First-principles data

- C2Sc4SeSn (space group #187): mTASK D(E) averaged from about 0.2 eV below to about 0.2 eV above E_F 0.172 states/eV per atom
- (100)-oriented AgAu6In2 surface (space group #136), t_film = 13.3 Å: r2SCAN D(E) averaged from about 0.2 eV below to about 0.2 eV above E_F 0.339 states/eV per atom
- Nb, thin film exposing the (111) face, approximately 11 Å thick, with W on the outermost Nb sites: HSE06 D(E) averaged from about 0.2 eV below to about 0.2 eV above E_F 0.897 states/eV per atom
- As2CoRhSr (space group #119): HSE12 D(E) averaged from about 0.2 eV below to about 0.2 eV above E_F 0.280 states/eV per atom
- Ir2PtTi3, thin film exposing the (101) face, film thickness ca. 11 Å, Miller indices {301} in the underlying tetragonal lattice, Co substitution at the outermost Ir positions: PBEsol D(E) averaged from about 0.2 eV below to about 0.2 eV above E_F 0.887 states/eV per atom, spin polarisation in the vicinity of the Fermi level 6.32 %, largest local magnetic moment (spin contribution) 0.533 μB
- BaIn3Bi2 (space group C2/m), (001) surface, 7.9 Å film: v2-sregTM (remark: doubtful) D(E) averaged from about 0.2 eV below to about 0.2 eV above E_F 0.383 states/eV per atom
- Mg2RhSr (space group #160): LDA D(E) averaged from about 0.2 eV below to about 0.2 eV above E_F 0.488 states/eV per atom, ⟨v_F⟩ 5.092 10⁵ m/s
- MoV8 (space group #139): N12 D(E) averaged from about 0.2 eV below to about 0.2 eV above E_F 1.585 states/eV per atom
- (10-10)-oriented Au2GaMg surface (space group #194), t_film = 7.6 Å: MGGAC (remark: doubtful) D(E) averaged from about 0.2 eV below to about 0.2 eV above E_F 0.332 states/eV per atom
- Ni2YZn4, thin film exposing the (100) face, roughly 10 angstroms thick, using the ordered phase's crystallographic axes: HSE06 D(E) averaged from about 0.2 eV below to about 0.2 eV above E_F 0.358 states/eV per atom
- Sn2YZn (space group #129): optB88-vdW D(E) averaged from about 0.2 eV below to about 0.2 eV above E_F 0.411 states/eV per atom
- CaPt3Si (space group I4mm): r2SCAN D(E) averaged from about 0.2 eV below to about 0.2 eV above E_F 0.240 states/eV per atom
- BaV2CoO8 (space group P-3), (10-10) surface, 13.4 Å film: PBEsol D(E) averaged from about 0.2 eV below to about 0.2 eV above E_F 0.420 states/eV per atom, spin polarisation in the vicinity of the Fermi level -99.00 %, largest local magnetic moment (spin contribution) 0.735 μB
- Mg4Y5Zn (space group P4/mmm), (110) surface, 10.3 Å film: PBEsol D(E) averaged from about 0.2 eV below to about 0.2 eV above E_F 1.296 states/eV per atom
- Ta2W3, thin film exposing the (001) face, thickness ≈ 8 Å, indexed as {100} in the underlying cubic cell, Nb substituted for the outermost W: LDA+SOC D(E) averaged from about 0.2 eV below to about 0.2 eV above E_F 1.137 states/eV per atom
- (11-20)-oriented Cu2InIrSc4 surface (space group #166), t_film = 7.0 Å: PBEsol D(E) averaged from about 0.2 eV below to about 0.2 eV above E_F 0.882 states/eV per atom
- Pd2Ti3 (space group #123): r2SCAN D(E) averaged from about 0.2 eV below to about 0.2 eV above E_F 0.944 states/eV per atom, spin polarisation in the vicinity of the Fermi level 9.47 %, largest local magnetic moment (spin contribution) 0.617 μB
- (100)-oriented Cs3O4Pt surface (space group #139), t_film = 16.8 Å: SOGGA D(E) averaged from about 0.2 eV below to about 0.2 eV above E_F 1.500 states/eV per atom
- (110)-oriented CdCoMnSi surface (space group #99), t_film = 3.9 Å: r²SCAN+rVV10 D(E) averaged from about 0.2 eV below to about 0.2 eV above E_F 0.811 states/eV per atom, spin polarisation in the vicinity of the Fermi level -42.78 %, largest local magnetic moment (spin contribution) 3.778 μB
- (010)-oriented NiPd2 surface (space group #71), t_film = 9.2 Å: r2SCAN D(E) averaged from about 0.2 eV below to about 0.2 eV above E_F 1.062 states/eV per atom, spin polarisation in the vicinity of the Fermi level -67.46 %, largest local magnetic moment (spin contribution) 1.161 μB
- Ag2In3 (space group P4/mbm): vdW-DF-cx (remark: doubtful) D(E) averaged from about 0.2 eV below to about 0.2 eV above E_F 0.369 states/eV per atom
- (010)-oriented FeGa4IrY2 surface (space group #38), t_film = 8.4 Å: PBEsol (remark: not the ground state) D(E) averaged from about 0.2 eV below to about 0.2 eV above E_F 0.851 states/eV per atom, spin polarisation in the vicinity of the Fermi level -26.99 %, largest local magnetic moment (spin contribution) 2.101 μB
- (10-10)-oriented MoTaW4 surface (space group #164), t_film = 11.7 Å: r2SCAN D(E) averaged from about 0.2 eV below to about 0.2 eV above E_F 0.601 states/eV per atom
- F6HgTl (space group #2): r²SCAN+D3(BJ) (remark: doubtful: the average over energy may be far from the value at the Fermi level itself, and can even change the other way) D(E) averaged from about 0.2 eV below to about 0.2 eV above E_F 0.618 states/eV per atom
- (100)-oriented BaCaPt surface (space group #129), t_film = 9.4 Å: r²SCAN+rVV10 D(E) averaged from about 0.2 eV below to about 0.2 eV above E_F 0.482 states/eV per atom
- CoITe (space group #59): HSE06 D(E) averaged from about 0.2 eV below to about 0.2 eV above E_F 0.207 states/eV per atom
- MnMoV2, thin film exposing the (110) face, slab thickness of about 8 Å: PBEsol D(E) averaged from about 0.2 eV below to about 0.2 eV above E_F 1.070 states/eV per atom
- Au3GaMg4 (space group #123): LDA D(E) averaged from about 0.2 eV below to about 0.2 eV above E_F 0.265 states/eV per atom
- Hf2N3Y, thin film exposing the (11-20) face, roughly 10 angstroms thick, using the ordered phase's crystallographic axes: HSE06 D(E) averaged from about 0.2 eV below to about 0.2 eV above E_F 0.299 states/eV per atom
- (0001)-oriented Cu3Mg3Y surface (space group #176), t_film = 8.7 Å: HSE06 D(E) averaged from about 0.2 eV below to about 0.2 eV above E_F 0.492 states/eV per atom
- (100)-oriented GaHfPdRu surface (space group #119), t_film = 10.5 Å: optB88-vdW D(E) averaged from about 0.2 eV below to about 0.2 eV above E_F 0.541 states/eV per atom
- Zr2NiZn3 (space group P63/mmc), (10-10) surface, 13.2 Å film: HISS D(E) averaged from about 0.2 eV below to about 0.2 eV above E_F 0.599 states/eV per atom